* GaYInScN4 in P2/m: PBE (remark: doubtful: the gap is so narrow that the bands may be inverted) electron band mass 0.08 mₑ
* ordered Rb0.5K0.5NbO3 in P4/mmm, +1.6% [001] uniaxial strain, lateral dimensions fixed: r2SCAN (remark: doubtful) electron band mass 0.42 mₑ